Formula, Symmetry, Case, Theory, Remark, Result
m-ZrO2, -, Re_Zr, HSE, "spin-orbit coupling matters here, and is left out; less sure for a partly filled d or f shell; the host's gap may be too narrow", (3-/-) charge transition level above the VBM 4.86 eV; (3-/-) charge transition level below the CBM 0.42 eV
wurtzite AlN, P63mc, "B on Al's site next to a vacancy of N, net spin 1 μB at charge -2 and 0 μB at charge -3, in a metastable form at charge -2", HISS, it has rearranged away from the named sites; one charge is never the lowest (negative U); the same atoms are lower as another defect; such values missed their lab check, "E(q = -2, R_eq of q = -3) − E(q = -2, R_eq of q = -2) 0.99 eV; S (q = -2, from the q = -3 geometry) 20; effective phonon energy at charge -2, -2/-3 configuration coordinate 44 meV; E(q = -3, R_eq of q = -2) − E(q = -3, R_eq of q = -3) 0.99 eV; S (q = -3, from the q = -2 geometry) 19; effective phonon energy at charge -3, -2/-3 configuration coordinate 47 meV"
the gas-phase dissociative ionization e⁻ + MgCp(OtBu) → Mg(OtBu) + Cp⁺ + 2 e⁻, -, -, B2GP-PLYP-D3(BJ)//ωB97X-D3(BJ), not checked against measurements, thermochemical onset at 0 K 11.72 eV
CF2 on the α-cristobalite SiO2(101) facet with 4.9 OCH3 moieties per nm², -, "coverage 0.61 per nm², intact", r2SCAN+rVV10, "distant slab atoms move, so it may depend on the cell's size; at best metastable, as a reacted form is lower in r2SCAN+rVV10", "q_ads (Bader, net) -0.02 e; change in vacuum level on adsorption 0.06 eV"
a free-standing (101) film of 12 cation layers cut from polar orthorhombic (Pca21) HfO2, -, "polar axis c, with 3 H2O taken up on each face and 1 × (H⁺ taken off on the positive face and H⁺ added on the negative face) per 36 Å² cell", r2SCAN+rVV10, not checked against measurements; the bare film is only metastable; some molecules are loosely bound and turn easily; sensitive to the arrangement of H, "ionization energy shift with respect to the bare film (referenced to the bulk band edge, average of both faces) -0.36 eV"
diamond cubic Si, Fd-3m, "interstitial Re, charge 0, spin 1/2, about D2 symmetry, nucleus: Si with 4 Si at 2.35 to 2.36 Å, 4.5 Å from the atom with the most spin, mean of 4 alike, the higher in axial coupling's size of 2 such", DD-PBE0 on HSE06 geometries, the isotropic part lacks core polarization, Si-29 contact hyperfine constant -22.7 MHz; anisotropic HF interaction constant b for ²⁹Si (defined by A∥ = a + 2b) -0.61 MHz
reaction Co(iPr-amd)2* → Co(CH3CH(CH3)NC(CH3)NC(CH3)CH3)(iPr-amd)* + H* on Co/Si-terminated CoSi(100) precovered with 5.1 Cl per nm², -, "1.56 nm² cell, iPr-amd: N,N'-diisopropylacetamidinate", harmonic transition-state theory on r2SCAN+rVV10//rev-vdW-DF2, "the same calculation in rev-vdW-DF2 missed its lab check on clean surfaces' barriers; the energy of spin polarization is rev-vdW-DF2's; includes a transfer of charge that depends on the cell, and is probably overstated; the slab's lower magnetic state isn't used; may be too fast, as any rise to the separated fragments isn't counted; may be off by tenths of an eV, from the treatment of spin; may be bound too weakly, as this method favours another spin", log₁₀ of the forward rate constant k_f (s⁻¹) at 200 °C 2.3; log₁₀ of the forward rate constant k_f (s⁻¹) at 300 °C 3.9; log₁₀ of the forward rate constant k_f (s⁻¹) at 400 °C 5.0
"amorphous mixed oxide of indium, gallium and zinc in the atomic proportions 3:1:1", -, "Zn atom (bonded to 4 O; 3.81 Å from the defect) at an O vacancy (charge 0; the missing O was bonded to 4 In; nearest metals In at 1.8 Å, In at 1.9 Å, In at 2.3 Å, In at 2.8 Å and Zn at 3.8 Å)", r²SCAN, not checked against measurements; a learned potential made the glass; the structure isn't a minimum in HSE06; includes a lasting rearrangement of the glass; with the core hole its sign may differ, "Zn 1s binding energy shift without final-state effects, relative to the Zn average in the defect-free film 0.10 eV; Zn 1s binding energy shift in the initial-state approximation, relative to the same atom without the defect -0.04 eV"